DFT results

H-decorated V_Si near the Si3N4/Si(001) interface, Si side of interface 1, d = 1.2 Å by HSE06 (remark: one site in one model; the defect moves or rebonds away from this site; includes a wider rearrangement of the stack; the passivant doesn't stay bonded at the defect; its rebonding leaves an atom further out short of a bond; its depth differs with its charge; not checked against measurements) -> binding energy of H relative to a free H atom (positive if bound), charge state +1 before and after binding 4.21 eV
Ir(acac)3 adsorbed on Ir(111) precovered with 3.7 CH3 per nm², 1.61 nm² cell, acac: acetylacetonate by rev-vdW-DF2 (remark: this method missed its lab check on clean surfaces) -> Ead (negative = bound) -1.49 eV, ΔΔE_ads vs. clean surface (positive = weaker binding) 0.73 eV
CdTe (F-43m), Cd vacancy at the Cd-core 30° Shockley partial, Burgers vector 1/6⟨112⟩, line along ⟨110⟩, glide plane (111), core structure: glide set, unreconstructed, one defect per 18.5 Å of line by dielectric-dependent r2SCAN hybrid on r2SCAN geometries (remark: the same calculation in r2SCAN missed its lab check in Si; includes the potential of a charged line, which depends on the cell) -> Eb to the dislocation (q = -2, Eb > 0 attractive) 1.40 eV
a-InGaO (In:Ga = 1:5), Ga atom (bonded to 4 O; to 5 O without the defect; 3.85 Å from the defect) at an O vacancy holding one H (charge -1; as H on metal; the missing O was bonded to 3 Ga; nearest metals Ga at 2.0 Å, Ga at 2.2 Å, Ga at 2.2 Å, Ga at 3.4 Å and In at 3.5 Å) by r2SCAN (remark: not checked against measurements; a learned potential made the glass; it may ionize in a larger cell; metals trap two of the electrons, and in HSE06 such forms are almost never as stable as charge +1; without the cell's charged background, about 0.2 eV higher per unit of positive charge; with the core hole its sign may differ) -> initial-state Ga 1s core-level shift (CLS) from the mean Ga binding energy in the defect-free film 0.34 eV, change in the atom's initial-state Ga 1s binding energy on introducing the defect 0.17 eV
Sn substituting for Cu at the Σ5 (310)[001] symmetric tilt grain boundary in θ-CuAl2, 2.2 solute atoms/nm² by PBEsol + Landauer transport (remark: the same calculation in r2SCAN missed its lab check on pure metals' clean boundaries; may include another fault beside the boundary; the solute changed the boundary's structure; may not be converged) -> RA_doped − RA_clean 0.149 fΩ m², AR 0.596 fΩ m², electron reflection coefficient R (mean) 36.3 %, area-normalized Landauer conductance 0.6093 ×10¹⁵ S/m²
CH3 adsorbed on Ru/Si-terminated CsCl-type RuSi(110) precovered with 6.2 CO per nm², 0.97 nm² cell by rev-vdW-DF2 (remark: this method missed its lab check on clean surfaces; the surface itself rearranges) -> Ead (negative = bound) -2.06 eV, ΔΔE_ads vs. clean surface (positive = weaker binding) -0.22 eV
cubic O3Y2, F_O-F_O pair, charge -1, spin 1/2, about C1 symmetry, nucleus: O with 4 Y at 2.22 to 2.29 Å, 4.06 Å from the atom with the most spin by HSE06 -> ¹⁷O HFC principal value Aii (lowest in magnitude) -9.50 MHz, ¹⁷O HFC principal value Aii (second largest in magnitude) -9.78 MHz, ¹⁷O A-tensor eigenvalue of largest magnitude -19.1 MHz, core spin-polarisation contribution to A_iso(¹⁷O) 2.01 MHz
Rh(C2H4)2(acac) adsorbed on Rh(211) precovered with 5.6 CH3 per nm², 1.78 nm² cell, acac: acetylacetonate by RPBE//rev-vdW-DF2 (remark: the same calculation in rev-vdW-DF2 missed its lab check on clean surfaces; it binds differently on the clean surface) -> ΔΔE_ads vs. clean surface (positive = weaker binding) 2.88 eV